With r2SCAN+rVV10, we obtain for HfCl₄ adsorbed on the bare (111) facet of Pd (associative (non-dissociative) adsorption at 0.95 nm⁻²) a shortest Hf_ads–Pd_surf bond distance of 2.77 Å, a shortest Cl_ads–Pd_surf bond distance of 2.43 Å and a largest change in hafnium-chlorine bond length on adsorption of 0.170 Å.